Simulation summary

## thermal ALD of Ir on Ir(111) from IrCl(CO)3, then O2, then H2, doses: 10 Pa for 2 s then 100 Pa for 10 s then 100 Pa for 10 s, with 5 s purges
a mean-field microkinetic model on optB88-vdW//rev-vdW-DF2 (worse than guessing on published processes) results
remark: this model missed its lab check; the model has no sink for the precursor's carbon, so any that stays limits growth; unlimited, CVD-like growth from an endless supply of gas
net Ir atom uptake per ALD cycle at 300 °C: 41 atoms/nm²

## thermal ALD of IrSi on Si-terminated IrSi(011) (axes b < a < c) from IrF6, then SiCl4, then H2, doses: 10 Pa for 2 s then 100 Pa for 10 s then 100 Pa for 10 s, with 5 s purges
a mean-field microkinetic model on optB88-vdW//rev-vdW-DF2 (worse than guessing on published processes) results
remark: this model missed its lab check; saturation is unsure, as dense layers rebuild the surface; self-limited growth, off the film's composition
net Ir atom uptake per ALD cycle at 300 °C: 1.2 atoms/nm²
net Si atom uptake per ALD cycle at 300 °C: 0.00 atoms/nm²
net Ir atom uptake per ALD cycle at 400 °C: 1.3 atoms/nm²
net Si atom uptake per ALD cycle at 400 °C: 0.00 atoms/nm²